Calculations on Mg substituting for Sc in ScCu5 in F-43m (12.5% Mg) with hybrid DFT (HSE06) yield a density of electronic states g(E) within roughly 0.4 eV on either side of the Fermi level of 0.416 states/eV per atom.
Calculations on zinc-site gallium in hexagonal TiZnO3 (substituted fraction x = 1/8) with DFT-PBEsol yield a calculated widest gap in the density of states around E_F of 2.968 eV and a calculated HOMO-LUMO gap of 0.000 eV. Measurements on undoped TiZnO3 (R-3) find a band gap of 3.1 eV.
Calculations on the (100) surface of Cs2SnCl3Br in I4mm (8.2 Å film) with r2SCAN+SOC (remark: doubtful: it includes the strain energy of another functional's geometry) yield a surface energy of 0.1 J/m2.
With evGW0@r2SCAN, we obtain for B substituting for Si (site 1 of 2) in two-layer pseudowollastonite (CaSiO3) in C2/c (1 in 6) (remark: doubtful) a calculated widest gap in the density of states around E_F of 4.298 eV.